[r2SCAN+rVV10] methylated amorphous SiO2 (a model of SiOCH), with 2.8 Si-CH3 and 1.4 OH per nm², reaction [C7H17NO2Si]H* + Ru(EtCp)2 → [C7H17NO2Si]Ru(EtCp)* + EtCpH (Ru(EtCp)2 = bis(ethylcyclopentadienyl)ruthenium) at a full inhibitor layer of (3-aminopropyl)triethoxysilane (bound by APTES + H* → SiC7H18NO2* + C2H6O; 0.7 per nm²), 1.45 nm² cell (remark: not checked against measurements; an unconfirmed saddle; one patch of a glass that a learned potential made; the slab may have a lower form): ΔE‡ relative to the separated reactants = 1.42 eV, Ea from the adsorbed state = 2.23 eV
[rev-vdW-DF2//r2SCAN+rVV10] clean Ru(0001) surface, reaction Ru(acac)3 → Ru(acac)2* + acac* (Ru(acac)3 = tris(acetylacetonato)ruthenium), lateral cell area: 1.57 nm² (remark: r2SCAN+rVV10 missed its lab check on barriers; a higher saddle may lie on the way): ΔE‡ relative to the separated reactants = -3.12 eV
[transition-state theory on optB88-vdW//r2SCAN+rVV10] bare W(110), reaction ZrCl4 → ZrCl3* + Cl* at a full inhibitor layer of butanethiol (bound by BuSH → C4H9S* + ½ H2; 6.1 per nm²), 1.48 nm² cell, gas at 10 Pa (remark: not checked against measurements; from a constrained structure, not a true saddle; the top may be a constrained point on the way into the layer; with estimated vibrations): kB T² d ln k/dT for the reaction from the adsorbed state at 250 °C = 4.11 eV, log10(k/s⁻¹) from the adsorbed state at 250 °C = -27.5, base-10 logarithm of the reactive sticking coefficient, 250 °C = -40.1
[optB88-vdW//r2SCAN+rVV10] amorphous HfO2 with 6.7 OH per nm², reaction [C4H9S]* + Y(MeCp)3 → MeCp* + [C4H9S]Y(MeCp)2 (Y(MeCp)3 = tris(methylcyclopentadienyl)yttrium) at a full inhibitor layer of butanethiol (bound by BuSH + OH* → C4H9S* + H2O; 3.3 per nm²), less one molecule per cell,, 1.19 nm² cell (remark: not checked against measurements; from a constrained structure, not a true saddle; one patch of a glass that a learned potential made; the constraint may raise the top; the products lie above the transition state): ΔE‡ relative to the separated reactants = 0.63 eV